Calculated properties

amorphous HfO₂ surface with an OH density of 6.7 nm⁻², reaction O-H* + Ru(tmm)(CO)3 → O-Ru(CO)3(tmm·H)* (Ru(tmm)(CO)3 = tricarbonyl(trimethylenemethane)ruthenium) at a full inhibitor layer of butanethiol (bound by BuSH + OH* → C4H9S* + H2O; 3.3 per nm²), cell footprint 1.19 nm² / r2SCAN+rVV10 (remark: not checked against measurements; from a constrained structure, not a true saddle; one patch of a glass that a learned potential made; the true top may be higher) / transition-state energy (relative to the separated reactants): 1.81 eV / activation barrier (from the adsorbed state): 2.51 eV / shift of the transition-state energy by the inhibitor (inhibited less uninhibited surface, each at its best site): 1.51 eV
the reaction CCHCH2CHC* → CCHCHCHC* + H* on Ir(111) / optB88-vdW//rev-vdW-DF2 (remark: the same calculation in rev-vdW-DF2 missed its lab check) / activation barrier from the adsorbed reactant: 1.14 eV
bare Rh(111) slab, surface Rh atom (bonded to 9 Rh, and to O of the adsorbate; 0.1 Å above the adsorbate-free surface's top heavy atom; one of 4 alike) beside reacted H2O2 (split into O (on Rh) and H2O (on Rh)), θ = 1.01 nm⁻² / r2SCAN ΔSCF on r2SCAN+rVV10 geometries (remark: other products may be lower) / core-level Rh 3d5/2 binding energy (from the Fermi level, calibrated to one measured line): 307.13 eV / core-level Rh 3d5/2 binding-energy shift (relative to the substrate's own line): -0.09 eV / initial-state part of the Rh 3d5/2 shift (relative to the substrate's own line): -0.23 eV / final-state (screening) part of the Rh 3d5/2 shift (relative to the substrate's own line): 0.14 eV
Ni(cyclo[CCHCHCHCH]) adsorbed on Al/Ni-terminated NiAl(110) precovered with 1.8 Ni(Cp) per nm², 1.64 nm² of surface per periodic cell / rev-vdW-DF2 / shortest bond from adsorbate Ni to surface Ni: 2.41 Å / shortest bond from adsorbate Ni to surface Al: 2.56 Å / shortest bond from adsorbate C to surface Al: 2.05 Å / shortest bond from adsorbate C to surface Ni: 2.25 Å / longest Ni-C bond length within the adsorbate: 2.23 Å / longest C-C bond length within the adsorbate: 1.48 Å
Ge-alloyed polar Pca2₁ ZrO₂ with Ge on 6.25% of cation sites, in-plane cell vectors of the polar phase's (001) plane scaled by +1% biaxial strain, own orientation of lowest energy, one special quasi-random Zr₃₀Ge₂O₆₄ cell / DFT-r2SCAN (remark: not checked against measurements) / computed band gap (counting any defect levels): 4.37 eV
an isolated pair of neutral C and Ni atoms, lowest electronic state found, spin-unrestricted / scalar-relativistic r2SCAN / expectation value of S² (0.8 Å apart): 2.00 / expectation value of S² (0.9 Å apart): 2.00 / expectation value of S² (1 Å apart): 2.00 / expectation value of S² (1.1 Å apart): 2.01 / expectation value of S² (1.2 Å apart): 0.00 / expectation value of S² (1.3 Å apart): 0.00
Sc,Nb-codoped polar orthorhombic ZrO₂ (Pca2₁) with 3.12% Sc and 3.12% Nb on the cation sites, zero pressure, one Zr₃₀ScNbO₆₄ SQS / DFT-PBEsol (remark: not checked against measurements) / Hill bulk modulus: 205 GPa / Hill shear modulus: 103 GPa
GaN (space group P63mc) doped with 2.7×10²¹ cm⁻³ Ge (6.25% of the N sublattice), periodically repeated neutral dopants, lattice constants fixed at the undoped r2SCAN values, no SOC / TASK on r2SCAN geometries (remark: not checked against measurements; one dopant per cell can't show mixed charge states) / number of free carriers per dopant in the host's bands: 0.00
AlN(0001) with NH₂ (θ = 3/4) and NH₃ (θ = 1/4) coadsorbed on separate top-layer Al atoms, surface N atom (bonded to 2 H and Al, and to B of the adsorbate; donating 2 H bonds to N; 0.1 Å above the adsorbate-free surface's top heavy atom) beside intact adsorbed BF3, θ = 1.00 nm⁻² / HSE06 ΔSCF on r2SCAN+rVV10 geometries (remark: its lab check passed, but had no case like this; the slab has an unscreened polarization field; the slab's own field lowers the top's lines by roughly 0.55 eV against the substrate's) / core-level N 1s binding energy (from the vacuum level of the adsorbate-free surface, calibrated to one measured line): 402.59 eV / core-level N 1s binding-energy shift (relative to the substrate's own line): 1.83 eV
Mo(cyclo[CCHCHCHCH]) adsorbed on Si-terminated Mo3Si(110) / rev-vdW-DF2 / net Bader charge on the adsorbate: -0.44 e / work function change on adsorption (one adsorbate per 1.35 nm²): -0.42 eV / highest harmonic wavenumber of the adsorbate: 3151 cm-1
scission of SiCl₂F* into SiClF* and Cl* on the (011) face of PtSi terminated by Si (axes b < a < c) / rev-vdW-DF2 (remark: not checked against measurements) / reaction energy (each species adsorbed separately): -0.34 eV
0.5 ML O(3-fold hollow)/Mo(110)-(2×1), surface Mo atom (bonded to 2 O and 10 Mo, and to O of the adsorbate; 1.1 Å below the adsorbate-free surface's top heavy atom) beside reacted W(CO)6 (split into C5O5W (on Mo and O) and CO (on Mo)), θ = 0.89 nm⁻² / PBEsol ΔSCF on r2SCAN+rVV10 geometries (remark: its lab check passed, but had no case like this; other products may be lower) / core-level Mo 3d5/2 binding energy (from the Fermi level, calibrated to one measured line): 228.24 eV / core-level Mo 3d5/2 binding-energy shift (relative to the substrate's own line): 0.34 eV
reaction CH₃NC(CH₂)O* + O* → CH₃NC(CH)O* + OH* on the Ru(101̄1) surface / harmonic transition-state theory on rev-vdW-DF2 (remark: this method missed its lab check on barriers) / log10 of the forward rate constant in s⁻¹ (200 °C, per site at unit coverages): -0.5 / log10 of the forward rate constant in s⁻¹ (300 °C, per site at unit coverages): 2.0 / log10 of the forward rate constant in s⁻¹ (400 °C, per site at unit coverages): 3.7 / log10 of the backward rate constant in s⁻¹ (300 °C, per site at unit coverages): 5.4
wurtzite ZnO alloyed with Li and Ga at 8.33% and 8.33% of the cation sites, respectively, zero pressure, one Zn₄₀Li₄Ga₄O₄₈ SQS / DFT-r2SCAN (remark: the same calculation in r2SCAN+rVV10 missed its lab check) / optical permittivity perpendicular to c: 4.15 / optical permittivity along c: 4.21
the B20 CoSi(001) / about 10 Å of melt-quenched TiN / B20 CoSi(001) junction, the lowest in energy of 3 small samples, listed from the bottom up, close-packed rows parallel / DFT-r2SCAN (remark: a learned potential made the glass; the film is partly ordered) / mean Bader charge of the interlayer's N atoms: -1.69 e / mean Bader charge of the interlayer's Ti atoms: 1.78 e
single O adatom on a clean TiN(111) slab terminated by Ti / r2SCAN+rVV10 (remark: not checked against measurements; the program warned about an electronic state; the slab's magnetism may be an artefact) / adsorption energy from the free atom (negative if bound): -8.607 eV
B-Ta₂O₅, Rh_Ta / DD-RSH-CAM / lowest stable charge: -3 e
α-cristobalite SiO₂(101) terminated by 4.9 non-geminal single silanol groups per nm², reaction O-SiMe2(NMe2)* + OH → O-SiMe(NMe2)(CH2)* + H2O (hydrogen abstraction by a radical; following O-H* + SiMe2(NMe2)2 → O-SiMe2(NMe2)* + HNMe2; the grafted Si is bonded to one O of the surface), cell cross-section 1.63 nm² parallel to the surface / HSE06-D3(BJ)//r2SCAN+rVV10 (remark: not checked against measurements) / reaction energy (from the separated reactants to the separated products): -0.70 eV / reaction energy (from the separated reactants to the adsorbed products, before desorption): -0.84 eV / desorption energy of the gaseous product: 0.14 eV
amorphous InGaZnO4 of low density (5.24 g/cm³), Zn atom (bonded to 4 O; 1.95 Å from the defect) at an O vacancy (charge +2; the missing O was bonded to 2 In, 1 Ga and 1 Zn; nearest metals Zn at 1.9 Å, Ga at 2.0 Å, In at 2.3 Å, In at 3.1 Å and In at 3.6 Å) / DFT-r2SCAN (remark: not checked against measurements; a learned potential made the glass; includes a lasting rearrangement of the glass; without the cell's charged background, about 0.2 eV higher per unit of positive charge; with the core hole its sign may differ) / initial-state Zn 1s binding-energy shift (relative to its element's mean in the defect-free film): 0.64 eV / initial-state Zn 1s binding-energy shift (relative to the same atom without the defect): -0.01 eV
isolated neutral B–Xe atom pair, lowest electronic state found, relative to the separated-atom limit / scalar-relativistic MP2 (remark: not checked against measurements) / interaction energy (0.5 Å apart): 617.4 eV / interaction energy (0.6 Å apart): 363.5 eV / interaction energy (0.8 Å apart): 145.9 eV / interaction energy (0.9 Å apart): 98.58 eV / interaction energy (1 Å apart): 67.69 eV / interaction energy (1.1 Å apart): 46.33 eV
amorphous multicomponent oxide with In, Ga and Zn cations in a mole ratio of 2:1:2, Zn atom (neighbours O at 2.05, 2.09, 2.10, 2.18 and 2.20 Å; nearest metal Zn at 3.00 Å), quenched, defect-free, sample ID 2 / r2SCAN ΔSCF (remark: not checked against measurements; a learned potential made the glass) / core-level Zn 2p binding-energy shift (relative to its element's mean in the defect-free film): 0.40 eV
InAs (#216), Mn_In at the (111) CTB, twinned by rotation, not reflection, net charge -1 / PBEsol on r2SCAN geometries (remark: not checked against measurements) / segregation energy (on the site nearest the fault plane, negative if bound, from the side of the polar fault on which the guest's energy is lower): -0.001 eV / segregation energy (on the lowest site near the fault, negative if bound, from the side of the polar fault on which the guest's energy is lower): -0.003 eV
Pca2_1 ZrO₂ (101) slab in vacuum (12 cation layers), polar direction c, 37 Å² surface cell with 1 F⁻ attached to the positive face and 1 O exchanged for F on the negative face / r2SCAN+rVV10 (remark: not checked against measurements; the k-mesh can miss a band edge) / electron affinity (from the bulk band edge, polarization's positive face): 2.46 eV / electron affinity (from the bulk band edge, polarization's negative face): 2.99 eV
reaction Co(acac)3(g) + 2 SiH3CH3(g) → CoSi2(s) + 2 CH3CCH(g) + 3 CH2CO(g) + C2H4(g) + 3 CO(g) + 15/2 H2(g), acac: acetylacetonate / rev-vdW-DF2 (remark: this method missed its lab check, putting depositions too far uphill) / electronic reaction energy: 13.62 eV / reaction free energy with each gas at 1 bar (200 °C): 2.44 eV / reaction free energy with each gas at 1 bar (300 °C): 0.48 eV / reaction free energy with each gas at 1 bar (400 °C): -1.49 eV